Simulation summary

crystal & symmetry & case & theory & remark & result \\
\hline
ordered ZrPtS0.5Se3.5 & P3m1 & Bi incorporated on the Se sublattice (site 3 of 7), sublattice concentration 1/21 & r2SCAN+D3(BJ) & doubtful & lattice constant c 22.76 Å \\
Mg2Cd2ZnS5 & Imm2 & - & vdW-DF2 & doubtful: it includes the strain energy of another functional's geometry & energy of formation -1.17 eV/atom \\
GdF3 & Pnma & (010) surface, 7.0 Å film & PBEsol & - & surface energy 0.53 J/m2 \\
ilmenite zinc metastannate & - & Cu incorporated on the Sn sublattice, sublattice concentration 1/8 & r2SCAN+rVV10 & - & net spin moment of the cell 1 μB; largest spin moment on one atom 0.609 μB \\
AuLiC2 & P-6m2 & Ag incorporated on the Au sublattice, sublattice concentration 1/12 & r2SCAN & - & substitution energy 0.62 eV \\
(10-10) PtCo2Te6 surface & P-31m & 11.6 Å thick & PBEsol & - & calculated band gap 0.00 eV \\
SnY8Sb3Te4 & R-3m & neutral Te-on-Sb antisite, 32-atom host supercell, chemical potentials taken from the elemental phases & r2SCAN+SOC & doubtful: it includes the strain energy of another functional's geometry & defect formation energy -0.15 eV \\
Ti4AuC2As & P-6m2 & Li substituting for Au, 1 in 4 & LDA & - & density of states within about 0.4 eV of the Fermi level 0.700 states/eV per atom \\